With RPBE + transition-state theory with r2SCAN vibrations, we obtain for Ir vacancy in Al3Ir (space group P63/mmc) (remark: the same calculation in r2SCAN missed its lab check on diffusion in compounds; a lower path may exist; may depend on the cell's size; may not be converged with the cell's size; the crystal distorts easily, so it may depend on the cell) a base-10 logarithm of the c-axis defect diffusivity in cm²/s at 300 °C of -24.3.
Calculations on a Lu self-interstitial in LuSi (space group Cmcm) with RPBE + transition-state theory with r2SCAN vibrations (remark: the same calculation in r2SCAN missed its lab check on diffusion in compounds; its lowest form is Lu on Si's site plus Si interstitial) yield a log₁₀ of the defect's own diffusivity parallel to a (cm²/s, not multiplied by defect concentration) at 300 °C of -13.9.